Computed values

1. ScAlO₃ (scandium aluminate) (R3c, No. 161), +3% (0001) biaxial strain: PBEsol lowest zone-centre optic mode frequency (negative when imaginary) 222.8 1/cm, average electronic part of the relative permittivity 4.338, long-wavelength index of refraction (isotropic average) 2.083, birefringence (ne − no) -0.086
2. B2 CoGa (Pm-3m, No. 221), +1% (110) biaxial strain: PBE lowest zone-centre optic mode frequency (negative when imaginary) 211.8 1/cm
3. Pd₃Bi₂Te₂ (R-3m, No. 166): SevenNet-l3i5 (machine-learned potential) lowest zone-centre optic mode frequency (negative when imaginary) -42.13 1/cm
4. ZrTaC₂ (P4/mmm, No. 123): PBE lowest zone-centre optic mode frequency (negative when imaginary) 190.6 1/cm
5. SnO (Pmn21), +1% biaxial strain in the (010) plane, other dimensions held: PBE+D3(BJ) lowest zone-centre optic mode frequency (negative when imaginary) 95.15 1/cm, average electronic part of the relative permittivity 7.257, long-wavelength index of refraction (isotropic average) 2.694; vs measured: unstrained SnO (P4/nmm): refractive index 2.78 (at 589 nm)
6. Pb₂TiSiO₆ (P4/mmm, No. 123): SevenNet-0 (machine-learned potential) lowest zone-centre optic mode frequency (negative when imaginary) -288.1 1/cm
7. CuInSSe (Pmm2, No. 25): MACE-MPA-0 (machine-learned potential) lowest zone-centre optic mode frequency (negative when imaginary) 54.88 1/cm
8. ordered MgS₀.₂₅Se₀.₂₅Te₀.₅ (P-42m, No. 111): PBEsol lowest zone-centre optic mode frequency (negative when imaginary) 56.00 1/cm
9. Mg3InAlO6 (R3m): SevenNet-0 (machine-learned potential) lowest zone-centre optic mode frequency (negative when imaginary) -85.09 1/cm
10. CSi₃ (R3m, No. 160): PBE lowest zone-centre optic mode frequency (negative when imaginary) 149.2 1/cm
11. t-tellurium, -4.5% axial strain along [1-100] at fixed cross-section: PBE+D3(BJ) lowest zone-centre optic mode frequency (negative when imaginary) 75.72 1/cm
12. SnSi₂O₆ (C2, No. 5): PBE lowest zone-centre optic mode frequency (negative when imaginary) 101.2 1/cm, average electronic part of the relative permittivity 2.753